Relaxed structures from a DFT study of Mo(C6H6)2 adsorbed on Mo(321) precovered with 10.8 H per nm²

They can include metastable forms and reference structures, such as a clean host or a free molecule. Learned potentials proposed many of the starting structures, and made any amorphous part.

A slab (C12H30Mo100), relaxed in rev-vdW-DF2 with the first 45 atoms held:
142
Lattice="13.6343 0 0 -5.9991 12.2436 0 0 0 25" pbc="T T F"
Mo 0 0 6
Mo 2.363 1.36 6
Mo 4.727 2.721 6
Mo 7.09 4.081 6
Mo 9.453 5.442 6
Mo -1.818 6.802 6
Mo 0.545 8.162 6
Mo 2.909 9.523 6
Mo 5.272 10.883 6
Mo 9.271 0.291 6.841
Mo 11.635 1.652 6.841
Mo 0.364 3.012 6.841
Mo 2.727 4.373 6.841
Mo 5.09 5.733 6.841
Mo 7.453 7.093 6.841
Mo -3.818 8.454 6.841
Mo -1.454 9.814 6.841
Mo 0.909 11.175 6.841
Mo 4.908 0.583 7.683
Mo 7.272 1.943 7.683
Mo 9.635 3.304 7.683
Mo -1.636 4.664 7.683
Mo 0.727 6.025 7.683
Mo 3.09 7.385 7.683
Mo 5.454 8.745 7.683
Mo 7.817 10.106 7.683
Mo -3.454 11.466 7.683
Mo 0.545 0.875 8.525
Mo 2.909 2.235 8.525
Mo 5.272 3.595 8.525
Mo 7.635 4.956 8.525
Mo 9.998 6.316 8.525
Mo -1.272 7.677 8.525
Mo 1.091 9.037 8.525
Mo 3.454 10.397 8.525
Mo 5.817 11.758 8.525
Mo 9.817 1.166 9.366
Mo 12.18 2.526 9.366
Mo 0.909 3.887 9.366
Mo 3.272 5.247 9.366
Mo 5.636 6.608 9.366
Mo 7.999 7.968 9.366
Mo -3.272 9.328 9.366
Mo -0.909 10.689 9.366
Mo 1.454 12.049 9.366
Mo 3.087 0.115 10.218
Mo 5.455 1.478 10.215
Mo 7.806 2.826 10.21
Mo 10.171 4.193 10.208
Mo -1.093 5.548 10.199
Mo 1.284 6.918 10.217
Mo 3.653 8.279 10.215
Mo 5.997 9.633 10.227
Mo -5.277 10.997 10.229
Mo 3.489 3.143 11.034
Mo -0.707 8.582 11.044
Mo 12.371 0.414 11.064
Mo 1.11 1.792 11.062
Mo 5.855 4.497 11.076
Mo 8.197 5.849 11.08
Mo -3.076 7.217 11.062
Mo 1.665 9.956 11.051
Mo 4.029 11.312 11.065
Mo 8.003 0.709 11.893
Mo 10.368 2.047 11.906
Mo -0.925 3.412 11.881
Mo 1.464 4.788 11.864
Mo 3.882 6.132 11.87
Mo 6.228 7.485 11.926
Mo 8.555 8.862 11.892
Mo -2.722 10.201 11.915
Mo -0.353 11.585 11.88
Mo 3.631 0.973 12.717
Mo -0.523 6.399 12.75
Mo 1.882 7.772 12.727
Mo -4.724 11.87 12.743
Mo 6.047 2.344 12.791
Mo 8.417 3.68 12.755
Mo 10.754 5.04 12.752
Mo 4.236 9.137 12.777
Mo 6.566 10.498 12.806
Mo 12.962 1.327 13.53
Mo 1.598 2.614 13.459
Mo 3.951 4.012 13.512
Mo -2.538 8.017 13.492
Mo -0.142 9.398 13.504
Mo 2.231 10.801 13.508
Mo 4.585 12.241 13.546
Mo 8.739 6.654 13.595
Mo 6.461 5.23 13.684
H 3.318 2.287 14.197
H -0.79 7.708 14.233
Mo 6.118 0.013 14.258
Mo -0.36 4.393 14.318
Mo 2.024 5.609 14.267
Mo 4.37 6.965 14.316
Mo 6.699 8.23 14.29
H 1.565 9.079 14.254
Mo -4.591 9.629 14.294
H 3.922 10.437 14.294
Mo -2.254 10.946 14.301
H 6.258 11.895 14.334
Mo 8.453 1.642 14.405
Mo 10.918 3.054 14.439
H 4.24 0.488 14.525
H 7.208 10.037 14.745
H -4.115 11.447 14.658
H 0.626 1.753 14.839
H 10.236 1.241 15.046
H 1.872 12.015 14.99
C 5.632 3.456 15.084
H 3.669 5.182 15.069
H 8.45 7.953 15.142
H -2.891 9.331 15.112
H -0.547 10.611 15.111
H 2.706 7.135 15.216
C 6.316 2.124 15.295
H 4.53 3.329 15.336
Mo 9.171 4.649 15.405
H 5.522 1.367 15.617
H 1.017 4.798 15.582
H -2.675 7.289 15.558
H 5.463 7.788 15.648
C 6.117 4.63 15.83
C -2.717 6.226 15.876
C -1.377 5.566 15.973
H 5.332 5.303 16.204
C 7.395 2.056 16.296
C -1.441 4.183 16.351
H -0.6 6.206 16.406
C 7.238 4.503 16.726
H -0.58 3.7 16.834
C 10.857 3.722 16.787
H 7.435 1.144 16.902
C 7.829 3.25 16.947
C 10.085 6.04 17.028
H 10.788 2.704 17.187
C 10.064 4.723 17.5
H 7.383 5.302 17.457
H 9.482 6.832 17.479
H 8.433 3.088 17.834
H 9.522 4.474 18.41

A slab (C12H30Mo100), relaxed in rev-vdW-DF2 with the first 45 atoms held:
142
Lattice="13.6343 0 0 -5.9991 12.2436 0 0 0 25" pbc="T T F"
Mo 0 0 6
Mo 2.363 1.36 6
Mo 4.727 2.721 6
Mo 7.09 4.081 6
Mo 9.453 5.442 6
Mo -1.818 6.802 6
Mo 0.545 8.162 6
Mo 2.909 9.523 6
Mo 5.272 10.883 6
Mo 9.271 0.291 6.841
Mo 11.635 1.652 6.841
Mo 0.364 3.012 6.841
Mo 2.727 4.373 6.841
Mo 5.09 5.733 6.841
Mo 7.453 7.093 6.841
Mo -3.818 8.454 6.841
Mo -1.454 9.814 6.841
Mo 0.909 11.175 6.841
Mo 4.908 0.583 7.683
Mo 7.272 1.943 7.683
Mo 9.635 3.304 7.683
Mo -1.636 4.664 7.683
Mo 0.727 6.025 7.683
Mo 3.09 7.385 7.683
Mo 5.454 8.745 7.683
Mo 7.817 10.106 7.683
Mo -3.454 11.466 7.683
Mo 0.545 0.875 8.525
Mo 2.909 2.235 8.525
Mo 5.272 3.595 8.525
Mo 7.635 4.956 8.525
Mo 9.998 6.316 8.525
Mo -1.272 7.677 8.525
Mo 1.091 9.037 8.525
Mo 3.454 10.397 8.525
Mo 5.817 11.758 8.525
Mo 9.817 1.166 9.366
Mo 12.18 2.526 9.366
Mo 0.909 3.887 9.366
Mo 3.272 5.247 9.366
Mo 5.636 6.608 9.366
Mo 7.999 7.968 9.366
Mo -3.272 9.328 9.366
Mo -0.909 10.689 9.366
Mo 1.454 12.049 9.366
Mo 3.084 0.115 10.216
Mo 5.454 1.48 10.211
Mo 7.805 2.829 10.208
Mo 10.171 4.196 10.21
Mo -1.091 5.55 10.206
Mo 1.284 6.919 10.223
Mo 3.648 8.281 10.221
Mo 5.997 9.636 10.228
Mo -5.272 10.996 10.23
Mo 3.49 3.14 11.037
Mo -0.703 8.578 11.048
Mo 12.378 0.418 11.06
Mo 1.11 1.793 11.053
Mo 5.854 4.495 11.072
Mo 8.2 5.854 11.077
Mo -3.074 7.217 11.07
Mo 1.665 9.955 11.055
Mo 4.029 11.315 11.066
Mo 8.005 0.716 11.894
Mo 10.365 2.052 11.899
Mo -0.925 3.412 11.879
Mo 1.456 4.786 11.878
Mo 3.878 6.128 11.865
Mo 6.227 7.489 11.919
Mo 8.559 8.875 11.893
Mo -2.711 10.2 11.912
Mo -0.352 11.589 11.871
Mo 3.672 0.952 12.719
Mo 6.045 2.342 12.792
Mo 8.407 3.69 12.752
Mo 10.759 5.035 12.76
Mo -0.517 6.382 12.761
Mo 1.881 7.774 12.769
Mo 4.238 9.145 12.772
Mo 6.571 10.505 12.791
Mo -4.713 11.869 12.768
Mo 12.947 1.297 13.492
Mo 1.647 2.613 13.457
Mo 3.955 3.995 13.5
Mo -2.533 8.016 13.499
Mo -0.141 9.414 13.504
Mo 2.225 10.811 13.51
Mo 4.563 12.23 13.539
Mo 8.731 6.659 13.584
Mo 6.464 5.243 13.672
H 3.341 2.19 14.219
H -0.778 7.729 14.225
Mo 0.101 12.237 14.227
H 0.966 1.004 14.334
Mo 2.01 5.547 14.251
Mo 4.401 6.954 14.289
Mo 6.704 8.244 14.288
H 1.547 9.13 14.284
Mo -4.573 9.628 14.288
H 3.92 10.44 14.292
Mo -2.202 11.007 14.278
H 6.24 11.885 14.32
Mo 8.457 1.65 14.425
Mo 10.887 3.009 14.442
Mo -0.357 4.345 14.373
H -4.069 11.413 14.682
H 2.534 7.317 14.762
H 7.236 10.04 14.751
H -0.937 2.506 14.979
H 1.908 12.054 14.973
H 10.212 1.207 15.076
C 5.609 3.439 15.086
H 3.657 5.291 15.129
H 8.452 7.961 15.135
H -2.886 9.37 15.108
H -0.546 10.66 15.165
C 6.25 2.088 15.274
H 4.506 3.349 15.348
Mo 9.197 4.665 15.377
H 5.402 1.346 15.523
H 1.053 4.705 15.595
H -2.727 7.447 15.61
H 5.462 7.79 15.638
C 6.146 4.591 15.82
C -2.726 6.381 15.91
C -1.383 5.769 16.035
H 5.394 5.294 16.202
H -0.547 6.45 16.216
C 7.324 1.972 16.278
C -1.367 4.452 16.5
C 7.284 4.43 16.688
C 10.936 3.865 16.781
H 7.331 1.07 16.897
C 7.849 3.157 16.882
H -0.497 4.038 17.022
C 10.021 6.12 17.003
H 10.934 2.844 17.184
H 7.447 5.21 17.435
H 9.351 6.88 17.412
C 10.033 4.798 17.467
H 8.512 2.983 17.726
H 9.468 4.512 18.353

A slab (C12H30Mo100), relaxed in rev-vdW-DF2 with the first 45 atoms held:
142
Lattice="13.6343 0 0 -5.9991 12.2436 0 0 0 25" pbc="T T F"
Mo 0 0 6
Mo 2.363 1.36 6
Mo 4.727 2.721 6
Mo 7.09 4.081 6
Mo 9.453 5.442 6
Mo -1.818 6.802 6
Mo 0.545 8.162 6
Mo 2.909 9.523 6
Mo 5.272 10.883 6
Mo 9.271 0.291 6.841
Mo 11.635 1.652 6.841
Mo 0.364 3.012 6.841
Mo 2.727 4.373 6.841
Mo 5.09 5.733 6.841
Mo 7.453 7.093 6.841
Mo -3.818 8.454 6.841
Mo -1.454 9.814 6.841
Mo 0.909 11.175 6.841
Mo 4.908 0.583 7.683
Mo 7.272 1.943 7.683
Mo 9.635 3.304 7.683
Mo -1.636 4.664 7.683
Mo 0.727 6.025 7.683
Mo 3.09 7.385 7.683
Mo 5.454 8.745 7.683
Mo 7.817 10.106 7.683
Mo -3.454 11.466 7.683
Mo 0.545 0.875 8.525
Mo 2.909 2.235 8.525
Mo 5.272 3.595 8.525
Mo 7.635 4.956 8.525
Mo 9.998 6.316 8.525
Mo -1.272 7.677 8.525
Mo 1.091 9.037 8.525
Mo 3.454 10.397 8.525
Mo 5.817 11.758 8.525
Mo 9.817 1.166 9.366
Mo 12.18 2.526 9.366
Mo 0.909 3.887 9.366
Mo 3.272 5.247 9.366
Mo 5.636 6.608 9.366
Mo 7.999 7.968 9.366
Mo -3.272 9.328 9.366
Mo -0.909 10.689 9.366
Mo 1.454 12.049 9.366
Mo 3.088 0.112 10.222
Mo 5.456 1.479 10.215
Mo 7.804 2.826 10.209
Mo 10.167 4.193 10.207
Mo -1.097 5.549 10.2
Mo 1.286 6.916 10.217
Mo 3.652 8.281 10.221
Mo 5.999 9.637 10.227
Mo -5.27 10.995 10.233
Mo 1.105 1.786 11.05
Mo 3.483 3.15 11.034
Mo 12.377 0.415 11.062
Mo 5.858 4.503 11.058
Mo 8.203 5.856 11.068
Mo -3.071 7.213 11.066
Mo -0.701 8.58 11.051
Mo 1.67 9.952 11.06
Mo 4.027 11.312 11.071
Mo 1.443 4.784 11.841
Mo 7.999 0.71 11.898
Mo 10.361 2.048 11.906
Mo -0.936 3.414 11.875
Mo 3.878 6.142 11.879
Mo 6.226 7.495 11.92
Mo 8.566 8.871 11.886
Mo -2.709 10.194 11.917
Mo -0.345 11.587 11.889
Mo 3.649 0.967 12.707
Mo 8.407 3.692 12.75
Mo 6.042 2.36 12.788
Mo 10.757 5.027 12.757
Mo -0.503 6.367 12.761
Mo 1.899 7.754 12.759
Mo 4.232 9.12 12.78
Mo 6.575 10.501 12.799
Mo -4.71 11.869 12.779
Mo 1.619 2.658 13.434
Mo 3.929 4.031 13.45
Mo 12.947 1.299 13.491
Mo -2.524 7.995 13.489
Mo -0.119 9.384 13.517
Mo 2.222 10.796 13.524
Mo 4.558 12.225 13.539
Mo 8.722 6.663 13.586
Mo 6.421 5.269 13.655
H 3.314 2.27 14.158
H -0.768 7.704 14.226
Mo 6.116 0.037 14.273
H 0.984 1.005 14.305
Mo 2.047 5.581 14.297
Mo 6.719 8.261 14.281
H 1.584 9.027 14.287
Mo -4.57 9.619 14.296
H 3.922 10.424 14.293
Mo -2.216 10.927 14.306
H 6.239 11.888 14.318
Mo 8.449 1.671 14.405
Mo -0.368 4.346 14.367
Mo 4.392 6.896 14.352
H 4.238 0.479 14.54
Mo 10.888 3.015 14.452
H -4.049 11.395 14.715
H 7.239 10.053 14.753
H -0.936 2.501 14.983
C 5.538 3.505 15.037
H 1.863 12.043 15.008
H 10.203 1.221 15.071
H -2.869 9.328 15.11
H -0.51 10.613 15.122
H 8.44 7.967 15.157
C 6.272 2.2 15.282
H 4.433 3.355 15.288
Mo 9.186 4.692 15.373
H 5.513 1.42 15.629
H 1.049 4.698 15.594
H 3.04 6.53 15.629
H -2.716 7.442 15.569
H 5.441 7.872 15.623
C 5.947 4.733 15.759
C -2.735 6.375 15.87
C -1.392 5.759 16.019
H 5.106 5.288 16.214
H -0.558 6.437 16.217
C 7.361 2.216 16.265
C -1.393 4.446 16.495
C 7.137 4.686 16.588
C 10.903 3.884 16.795
H 7.44 1.333 16.909
C 7.759 3.453 16.871
H -0.526 4.024 17.016
C 10.023 6.158 16.986
H 10.881 2.869 17.214
H 7.286 5.521 17.279
H 9.382 6.939 17.399
C 10.029 4.848 17.476
H 8.317 3.335 17.793
H 9.49 4.596 18.388

A slab (C12H30Mo100), relaxed in rev-vdW-DF2 with the first 45 atoms held:
142
Lattice="13.6343 0 0 -5.9991 12.2436 0 0 0 25" pbc="T T F"
Mo 0 0 6
Mo 2.363 1.36 6
Mo 4.727 2.721 6
Mo 7.09 4.081 6
Mo 9.453 5.442 6
Mo -1.818 6.802 6
Mo 0.545 8.162 6
Mo 2.909 9.523 6
Mo 5.272 10.883 6
Mo 9.271 0.291 6.841
Mo 11.635 1.652 6.841
Mo 0.364 3.012 6.841
Mo 2.727 4.373 6.841
Mo 5.09 5.733 6.841
Mo 7.453 7.093 6.841
Mo -3.818 8.454 6.841
Mo -1.454 9.814 6.841
Mo 0.909 11.175 6.841
Mo 4.908 0.583 7.683
Mo 7.272 1.943 7.683
Mo 9.635 3.304 7.683
Mo -1.636 4.664 7.683
Mo 0.727 6.025 7.683
Mo 3.09 7.385 7.683
Mo 5.454 8.745 7.683
Mo 7.817 10.106 7.683
Mo -3.454 11.466 7.683
Mo 0.545 0.875 8.525
Mo 2.909 2.235 8.525
Mo 5.272 3.595 8.525
Mo 7.635 4.956 8.525
Mo 9.998 6.316 8.525
Mo -1.272 7.677 8.525
Mo 1.091 9.037 8.525
Mo 3.454 10.397 8.525
Mo 5.817 11.758 8.525
Mo 9.817 1.166 9.366
Mo 12.18 2.526 9.366
Mo 0.909 3.887 9.366
Mo 3.272 5.247 9.366
Mo 5.636 6.608 9.366
Mo 7.999 7.968 9.366
Mo -3.272 9.328 9.366
Mo -0.909 10.689 9.366
Mo 1.454 12.049 9.366
Mo 3.084 0.112 10.214
Mo 5.455 1.479 10.209
Mo 7.805 2.829 10.209
Mo 10.174 4.193 10.21
Mo -1.098 5.551 10.204
Mo 1.29 6.917 10.218
Mo 3.652 8.278 10.224
Mo 5.997 9.638 10.228
Mo -5.271 10.995 10.23
Mo 3.481 3.136 11.029
Mo -0.698 8.583 11.043
Mo 12.377 0.42 11.062
Mo 1.106 1.782 11.053
Mo 5.856 4.502 11.055
Mo 8.203 5.855 11.069
Mo -3.071 7.214 11.066
Mo 1.673 9.956 11.056
Mo 4.031 11.311 11.073
Mo 1.44 4.769 11.837
Mo 8.006 0.711 11.901
Mo 10.36 2.051 11.903
Mo -0.927 3.42 11.899
Mo 3.882 6.135 11.88
Mo 6.229 7.489 11.928
Mo 8.564 8.879 11.887
Mo -2.705 10.202 11.911
Mo -0.349 11.588 11.874
Mo 3.668 0.959 12.716
Mo -0.522 6.393 12.733
Mo 6.04 2.348 12.784
Mo 8.41 3.69 12.751
Mo 10.748 5.042 12.767
Mo 1.915 7.76 12.759
Mo 4.237 9.12 12.782
Mo 6.576 10.497 12.795
Mo -4.708 11.876 12.771
Mo 3.962 4.019 13.425
Mo 12.937 1.277 13.482
Mo 1.649 2.653 13.509
Mo -2.535 8.033 13.471
Mo -0.115 9.412 13.507
Mo 2.222 10.792 13.525
Mo 4.558 12.219 13.54
Mo 8.726 6.658 13.597
Mo 6.439 5.268 13.655
Mo 6.096 0.007 14.231
H 3.326 2.142 14.217
H -0.807 7.749 14.218
H 0.985 0.992 14.294
Mo 2.116 5.568 14.285
Mo 6.728 8.264 14.284
H 1.574 9.025 14.29
Mo -4.561 9.621 14.298
H 3.927 10.424 14.296
Mo -2.191 11 14.279
H 6.234 11.881 14.327
Mo 8.437 1.654 14.423
Mo -0.385 4.303 14.384
Mo 4.402 6.885 14.362
Mo 10.861 2.999 14.45
H 0.25 6.044 14.491
H -4.057 11.406 14.688
H 7.248 10.053 14.752
H -0.931 2.507 14.936
C 5.515 3.476 15.03
H 1.894 12.057 14.992
H 10.195 1.206 15.069
H -2.868 9.339 15.1
C 6.199 2.145 15.243
H 1.325 3.981 15.205
H 8.464 7.953 15.154
H -0.53 10.656 15.157
H 4.406 3.361 15.282
Mo 9.185 4.656 15.391
H 5.376 1.38 15.508
H -2.712 7.323 15.644
H 5.444 7.875 15.627
H 3.061 6.509 15.652
C 5.97 4.682 15.758
C -2.734 6.272 15.978
C -1.398 5.639 16.135
H 5.148 5.263 16.214
C 7.269 2.096 16.25
H -0.566 6.305 16.377
C -1.402 4.312 16.558
C 7.148 4.577 16.599
C 10.882 3.751 16.812
H 7.292 1.213 16.897
C 7.721 3.316 16.855
H -0.538 3.864 17.062
C 10.024 6.031 17.085
H 10.844 2.725 17.198
H 7.313 5.386 17.316
C 10.006 4.702 17.517
H 9.384 6.802 17.522
H 8.304 3.168 17.758
H 9.453 4.418 18.411

A slab (C12H30Mo100), relaxed in rev-vdW-DF2 with the first 45 atoms held:
142
Lattice="13.6343 0 0 -5.9991 12.2436 0 0 0 25" pbc="T T F"
Mo 0 0 6
Mo 2.363 1.36 6
Mo 4.727 2.721 6
Mo 7.09 4.081 6
Mo 9.453 5.442 6
Mo -1.818 6.802 6
Mo 0.545 8.162 6
Mo 2.909 9.523 6
Mo 5.272 10.883 6
Mo 9.271 0.291 6.841
Mo 11.635 1.652 6.841
Mo 0.364 3.012 6.841
Mo 2.727 4.373 6.841
Mo 5.09 5.733 6.841
Mo 7.453 7.093 6.841
Mo -3.818 8.454 6.841
Mo -1.454 9.814 6.841
Mo 0.909 11.175 6.841
Mo 4.908 0.583 7.683
Mo 7.272 1.943 7.683
Mo 9.635 3.304 7.683
Mo -1.636 4.664 7.683
Mo 0.727 6.025 7.683
Mo 3.09 7.385 7.683
Mo 5.454 8.745 7.683
Mo 7.817 10.106 7.683
Mo -3.454 11.466 7.683
Mo 0.545 0.875 8.525
Mo 2.909 2.235 8.525
Mo 5.272 3.595 8.525
Mo 7.635 4.956 8.525
Mo 9.998 6.316 8.525
Mo -1.272 7.677 8.525
Mo 1.091 9.037 8.525
Mo 3.454 10.397 8.525
Mo 5.817 11.758 8.525
Mo 9.817 1.166 9.366
Mo 12.18 2.526 9.366
Mo 0.909 3.887 9.366
Mo 3.272 5.247 9.366
Mo 5.636 6.608 9.366
Mo 7.999 7.968 9.366
Mo -3.272 9.328 9.366
Mo -0.909 10.689 9.366
Mo 1.454 12.049 9.366
Mo 3.087 0.113 10.228
Mo 5.444 1.466 10.22
Mo 7.804 2.833 10.186
Mo 10.175 4.194 10.199
Mo -1.083 5.552 10.204
Mo 1.287 6.916 10.22
Mo 3.652 8.278 10.223
Mo 6 9.634 10.236
Mo -5.266 10.993 10.226
Mo 3.473 3.142 11.031
Mo 5.821 4.503 11.048
Mo 12.384 0.429 11.069
Mo 1.118 1.803 11.068
Mo 8.186 5.854 11.08
Mo -3.07 7.219 11.054
Mo -0.694 8.576 11.051
Mo 1.677 9.944 11.058
Mo 4.033 11.309 11.062
Mo 8.014 0.698 11.895
Mo 10.361 2.061 11.863
Mo -0.941 3.429 11.896
Mo 1.454 4.788 11.916
Mo 3.865 6.13 11.866
Mo 6.222 7.495 11.924
Mo 8.557 8.874 11.894
Mo -2.699 10.206 11.911
Mo -0.351 11.561 11.895
Mo 6.016 2.336 12.693
Mo 8.338 3.678 12.679
Mo 10.744 5.055 12.748
Mo 3.66 1 12.764
Mo -0.522 6.394 12.769
Mo 1.889 7.756 12.762
Mo 4.235 9.151 12.805
Mo 6.6 10.52 12.786
Mo -4.702 11.871 12.773
Mo 12.934 1.308 13.512
Mo 1.609 2.653 13.46
Mo -2.517 8.054 13.487
Mo -0.124 9.392 13.525
Mo 2.205 10.806 13.531
Mo 4.587 12.21 13.521
Mo 3.993 4.056 13.576
Mo 8.779 6.658 13.555
Mo 6.393 5.238 13.696
H 1.012 0.888 14.219
H 3.354 2.333 14.214
Mo 6.165 0.114 14.288
Mo 8.461 1.545 14.261
Mo 2.034 5.57 14.329
Mo 4.374 7.008 14.293
H -0.809 7.67 14.276
H 1.574 9.018 14.293
Mo -4.524 9.636 14.301
H 3.902 10.526 14.309
Mo -2.189 10.982 14.304
Mo 10.815 3.015 14.357
Mo -0.49 4.408 14.44
Mo 6.803 8.252 14.35
H 6.22 11.896 14.375
H 4.944 8.806 14.618
H 4.314 0.523 14.694
H 6.623 1.915 14.657
H -4.02 11.41 14.73
H 0.139 2.626 14.761
H 7.269 10.019 14.787
H 10.201 1.19 14.994
H 8.508 7.969 15.125
H -2.819 9.318 15.101
H -0.47 10.658 15.082
H 1.871 12.053 15.095
Mo 8.886 4.606 15.158
C 5.204 4.08 15.628
H 0.86 4.985 15.658
H 5.421 3.026 15.819
H -2.98 7.122 15.837
C 3.811 4.481 15.895
C 6.342 4.99 15.86
C -1.701 5.361 16.135
C 10.608 6.051 16.078
C 5.975 6.41 16.062
C 3.548 5.879 16.283
H 3.198 3.71 16.37
C -1.785 3.945 16.393
H 6.78 7.075 16.432
H 7.141 4.564 16.521
C 4.644 6.77 16.489
C 10.484 3.415 16.672
H -0.936 5.947 16.661
H 2.625 6.107 16.829
H -0.966 3.424 16.905
H 10.425 2.371 16.992
H 4.491 7.714 17.017
C 9.634 5.683 17.056
C 9.527 4.297 17.321
H 8.961 6.411 17.517
H 8.833 3.897 18.062

A slab (C12H30Mo100), relaxed in rev-vdW-DF2 with the first 45 atoms held:
142
Lattice="13.6343 0 0 -5.9991 12.2436 0 0 0 25" pbc="T T F"
Mo 0 0 6
Mo 2.363 1.36 6
Mo 4.727 2.721 6
Mo 7.09 4.081 6
Mo 9.453 5.442 6
Mo -1.818 6.802 6
Mo 0.545 8.162 6
Mo 2.909 9.523 6
Mo 5.272 10.883 6
Mo 9.271 0.291 6.841
Mo 11.635 1.652 6.841
Mo 0.364 3.012 6.841
Mo 2.727 4.373 6.841
Mo 5.09 5.733 6.841
Mo 7.453 7.093 6.841
Mo -3.818 8.454 6.841
Mo -1.454 9.814 6.841
Mo 0.909 11.175 6.841
Mo 4.908 0.583 7.683
Mo 7.272 1.943 7.683
Mo 9.635 3.304 7.683
Mo -1.636 4.664 7.683
Mo 0.727 6.025 7.683
Mo 3.09 7.385 7.683
Mo 5.454 8.745 7.683
Mo 7.817 10.106 7.683
Mo -3.454 11.466 7.683
Mo 0.545 0.875 8.525
Mo 2.909 2.235 8.525
Mo 5.272 3.595 8.525
Mo 7.635 4.956 8.525
Mo 9.998 6.316 8.525
Mo -1.272 7.677 8.525
Mo 1.091 9.037 8.525
Mo 3.454 10.397 8.525
Mo 5.817 11.758 8.525
Mo 9.817 1.166 9.366
Mo 12.18 2.526 9.366
Mo 0.909 3.887 9.366
Mo 3.272 5.247 9.366
Mo 5.636 6.608 9.366
Mo 7.999 7.968 9.366
Mo -3.272 9.328 9.366
Mo -0.909 10.689 9.366
Mo 1.454 12.049 9.366
Mo 3.083 0.113 10.222
Mo 5.445 1.462 10.212
Mo 7.805 2.833 10.186
Mo 10.175 4.195 10.207
Mo -1.083 5.551 10.211
Mo 1.287 6.913 10.224
Mo 3.646 8.278 10.222
Mo 5.993 9.635 10.226
Mo -5.269 10.991 10.222
Mo 3.471 3.144 11.025
Mo 5.823 4.494 11.043
Mo -0.694 8.575 11.046
Mo 12.383 0.428 11.069
Mo 1.112 1.804 11.067
Mo 8.184 5.859 11.085
Mo -3.079 7.218 11.064
Mo 1.676 9.942 11.058
Mo 4.027 11.31 11.065
Mo 8.003 0.688 11.886
Mo 10.353 2.048 11.873
Mo -0.941 3.42 11.898
Mo 1.457 4.787 11.918
Mo 3.871 6.127 11.874
Mo 6.218 7.489 11.897
Mo 8.556 8.878 11.878
Mo -2.705 10.2 11.898
Mo -0.354 11.572 11.902
Mo 3.665 0.982 12.72
Mo 6.007 2.332 12.678
Mo 8.347 3.663 12.674
Mo 10.736 5.037 12.758
Mo -0.527 6.392 12.768
Mo 1.89 7.752 12.76
Mo 4.237 9.152 12.812
Mo 6.608 10.5 12.778
Mo -4.693 11.842 12.782
Mo 12.94 1.299 13.515
Mo 1.631 2.633 13.462
Mo -2.568 8.08 13.46
Mo -0.144 9.374 13.509
Mo 2.199 10.819 13.534
Mo 4.582 12.219 13.534
Mo 4.011 4.042 13.58
Mo 8.764 6.679 13.568
Mo 6.4 5.258 13.692
H 1.032 0.888 14.201
H 3.371 2.279 14.215
Mo 6.094 0.086 14.3
Mo 8.441 1.565 14.321
Mo 2.052 5.561 14.324
Mo 4.391 7.029 14.299
H -0.847 7.701 14.255
Mo 6.853 8.296 14.336
H 1.562 9.024 14.272
Mo -4.541 9.651 14.312
H 3.902 10.531 14.295
H 6.256 11.797 14.325
Mo 10.862 2.975 14.371
Mo -0.482 4.394 14.414
Mo -2.192 10.973 14.354
H 6.555 1.894 14.548
H -4.009 11.509 14.631
H 4.93 8.812 14.651
H 0.151 2.61 14.77
H 10.18 1.174 15.033
H -0.446 10.561 15.037
H 1.837 12.075 15.104
Mo 8.852 4.54 15.211
H 4.523 0.208 15.341
H -3.038 9.716 15.513
H 8.077 2.865 15.626
C 5.255 4.115 15.619
H 0.849 5.002 15.64
H -3.089 7.199 15.671
H 7.848 9.217 15.67
H 5.499 3.07 15.823
C 3.852 4.489 15.893
C 6.373 5.054 15.859
C 10.546 6.124 15.928
C -1.729 5.495 16.016
C 5.972 6.468 16.047
C 3.566 5.879 16.289
H 3.258 3.707 16.375
C -1.761 4.096 16.352
H 6.774 7.15 16.398
H -0.988 6.139 16.505
C 4.641 6.795 16.494
H 7.15 4.66 16.565
C 10.519 3.546 16.65
H 2.635 6.089 16.829
H -0.936 3.643 16.92
H 10.476 2.501 16.979
C 9.612 5.791 16.967
H 4.467 7.736 17.021
C 9.571 4.423 17.332
H 8.953 6.537 17.42
H 8.94 4.043 18.137
